Computed values

At the r2SCAN+rVV10 level, a wurtzite-phase Al0.67Sc0.33N (0001) layer between two grounded Ti-terminated TiN (111) contacts (d = 8 cation planes, chain-ordered alloy, rock-salt TiN strained to the film, ideal abrupt interfaces, one domain, Ta for the metal of the first electrode plane at the top interface, polarized away from the top interface) (remark: the same calculation in HSE06 missed its lab check; the electrode is strained by up to 5.6%; an electrode reconstructed) shows an electron Schottky barrier height with polarization pointing away from the interface of 0.72 eV, an electron injection barrier at the electrode to which the polarization points of 1.73 eV, a hole SBH at the interface on the tail side of the polarization vector of 2.67 eV and a Φp (P pointing toward the interface) of 1.66 eV.